formula & case & functional & remark & result \\
\hline
neutral O atom interacting with a neutral F atom in vacuum & minimum-energy electronic state among those found & scalar-relativistic r²SCAN & the basis may hold a barely bound electron too tightly & energy gap between the two lowest electronic configurations found at 0.7 Å 0.64 eV \\
attack by OH⁻(aq) on the SiON model cluster Si(NH₂)(OH)₂-OSiH₃ with rupture of the Si–O bond & associative pathway, 3 additional explicit waters, etchant concentration 1 mol/L & LC-ωPBE-D3(BJ)/SMD//B3LYP-D4 & this method missed its lab check & ΔG of the reactant complex vs. separated reactants (25 °C) 1.1 kJ mol⁻¹; ΔG_TS1 referenced to the separate reactants (Si–O bond making and H transfer, T = 25 °C) 44.5 kJ mol⁻¹; Gibbs free energy change for forming the intermediate adduct from the separated reactants at 25 °C 14.8 kJ mol⁻¹; ΔG_TS2 relative to the free reactants (Si-O breaking, T = 25 °C) 30.1 kJ mol⁻¹; free energy of the product complex with respect to the isolated reactants at 25 °C -5.5 kJ mol⁻¹ \\
splitting of chemisorbed SiCl₃ into adsorbed SiCl₂ and a chlorine adatom on Si-terminated NbSi₂(101̄2) & - & rev-vdW-DF2 & - & length of the breaking Cl-Si bond in the transition state 2.42 Å; abs(ν_imag) at the TS, rigid slab 43 cm⁻¹; net Bader charge on the adsorbate in the activated complex -0.64 e; ZPVE correction to the forward barrier height -0.01 eV \\
gaseous ZrI4 & 10 Pa diluted in 100 Pa N₂ & unimolecular rate theory on CCSD(T)//PBE0-D3(BJ) & the same calculation in ωB97M-V missed its lab check on main-group rates & log10 of an upper bound on the summed rates of all one-step unimolecular decomposition channels in s⁻¹ at 100 °C -28.9; log10 of an upper bound on the summed rates of all one-step unimolecular decomposition channels in s⁻¹ at 200 °C -19.5; log10 of an upper bound on the summed rates of all one-step unimolecular decomposition channels in s⁻¹ at 300 °C -13.6; log10 of an upper bound on the summed rates of all one-step unimolecular decomposition channels in s⁻¹ at 400 °C -9.6; lower bound on the temperature at which the total one-step unimolecular decomposition rate reaches 0.01 s⁻¹ 765 °C \\